We ran MACE-MPA-0 (machine-learned potential) on Ir substituting for Pd in Cs2PdSb2 (space group C2/c) (1 in 6) and found that its substitution energy is 1.33 eV.

We ran PBEsol on substitutional Sn on the Ge site in tetragonal LaZrGe (space group I4/mmm) (substitution level 1/10) and found that its substitution energy is 0.39 eV.